Computed values

trigonal SeTeW (P-3m1), P-3m1 site ordering, fraction of unlike pairs = 0% by MACE-MPA-0 (machine-learned potential) (remark: doubtful: it includes the strain energy of another functional's geometry) => E − E(P-6m2 order, 0% unlike pairs) 0.047 meV/atom
hexagonal SSeW (P-6m2), P-6m2 site ordering, fraction of unlike pairs = 7% by optB88-vdW (remark: doubtful: it includes the strain energy of another functional's geometry) => E − E(P-6m2 order, 0% unlike pairs) -0.702 meV/atom